First-principles data

## tetragonal Be2SiS4 (I-42m)
hybrid DFT (HSE06) results
total magnetic moment per atom: 0.00 μ_B/atom

## orthorhombic ZnAlNOF6 (Pnma)
HSE06+D3 results
total magnetic moment per atom: 0.00 μ_B/atom

## RbNiN2 (P4/mmm)
DFT (r2SCAN) results
total magnetic moment per atom: 0.00 μ_B/atom

## tetragonal Pb2TeF2 (I4/mmm)
r²SCANh results
total magnetic moment per atom: 0.00 μ_B/atom

## cubic Cu3Ti2Nb2O12 (Pn-3)
r²SCAN+U results
total magnetic moment per atom: 0.00 μ_B/atom

## hexagonal Al3BS2 (P63/mmc)
hybrid DFT (HSE06) results
total magnetic moment per atom: 0.00 μ_B/atom

## CuTiMoO6 (C2)
DFT (r2SCAN) results
total magnetic moment per atom: 0.00 μ_B/atom

## monoclinic LaScP2O2N4 (C2/c)
hybrid DFT (HSE06) results
total magnetic moment per atom: 0.00 μ_B/atom